First-principles data

HSE06 on r2SCAN+rVV10 geometries gives polar orthorhombic (Pca21) HfO2 with Sn on 6.25% of the cation sites and uncompensated vacancies on 1.56% of the O sites (stress-free, one quasi-random Hf30Sn2O63 cell) (remark: not checked against measurements) a calculated band gap (counting any defect levels) of 3.7 eV. DFT-HSE06 gives wurtzite AlN with 12.5% Li and 25% Hf on the cation sublattice (stress-free, one quasi-random Al30Hf12Li6N48 cell) (remark: this method missed its lab check) a calculated band gap (counting any defect levels) of 2.8 eV. HSE06 on r2SCAN+rVV10 geometries predicts that wurtzite Al0.67Sc0.33N with Be on 8.33% of the cation sites and O on 8.33% of the anion sites (stress-free, one quasi-random Al28Sc16Be4N44O4 cell, lowest unconstrained path found for polarization reversal in 48 formula units) has a calculated band gap (at the transition state) of 4.0 eV. DFT-PBEsol gives a rock-salt MgO supercell with 2 of its 16 Mg atoms replaced by Be (one quasi-random cell, (111) film at +1% biaxial strain, space group P1) (remark: not checked against measurements) a calculated band gap of 4.3 eV. HSE06 on r2SCAN+rVV10 geometries gives polar orthorhombic (Pca21) ZrO2 with Al on 6.25% of the cation sites, Ce on 3.12% of the cation sites and compensating vacancies on 1.56% of the O sites (stress-free, one quasi-random Zr29Al2CeO63 cell, uniform polarization reversal through the tetragonal structure) a calculated band gap (at the transition state) of 3.8 eV. HSE06 on r2SCAN+rVV10 geometries predicts that La-substituted m-phase Hf$_{0.5}$Zr$_{0.5}$O$_2$ (P21/c) with a La cation fraction of 12.5% and a compensating O-vacancy fraction of 3.12% (clamped to the polar phase's (111) plane at +2% biaxial strain, in its own lowest orientation, one quasi-random Hf14Zr14La4O62 cell) (remark: not checked against measurements) has a calculated band gap (counting any defect levels) of 5.2 eV. DFT (LDA) predicts that Lu-substituted wurtzite AlN (8.33% cation-site substitution) ((0001) film at +2% biaxial strain, one quasi-random Al44Lu4N48 cell) (remark: the same calculation in HSE06 missed its lab check) has a calculated band gap (counting any defect levels) of 3.7 eV. DFT-r2SCAN predicts that antipolar orthorhombic (Pbca) ZrO2 with Ce on 12.5% of the cation sites, with the dopants filling adjacent cation planes in turn, normal to the polar phase's a axis (stress-free, Zr28Ce4O64 cell) (remark: not checked against measurements) has a calculated band gap (counting any defect levels) of 2.3 eV.